Computed values

Crystal & System & Method & Remark & Stable charge state at the VBM of amorphous HfO$_{2}$ [e] & Stable charge q with the Fermi energy at the amorphous HfO$_{2}$ conduction-band edge [e] \\
\hline
an O vacancy with added NH near the interface of amorphous HfO2 on amorphous SiO2 & 1.2 Å into the amorphous HfO2 from interface 1 & DFT-HSE06 & one site in one model; shallow levels aren't counted; the passivant doesn't stay bonded at the defect; includes a wider rearrangement of the stack; a more oxidized form may be more stable; its depth differs with its charge & 6 & 0.00 \\